DFT results

Calculations on the reaction Al-O + NH3 → Al-NH2 + H-O of one molecule with one Al-O bond in Al2O3 in the amorphous state (at one 1.91 Å bond picked as typical, with the attacked Al bonded to 5 O, and the leaving O to 4 Al at angles of 91°, 92° and 156° to the bond, in the product) with r2SCAN+rVV10 (remark: a learned potential made the glass; other bonds change too; the attacked bond doesn't fully break) yield an Al–O distance for the scissile bond (attacked to departing atom) of 2.35 Å, a distance between the attacked Al and the N of the molecule of 1.95 Å, a separation between the incoming molecule's N and the transferred H of 1.96 Å and a distance between the leaving O and the transferred H of 0.98 Å.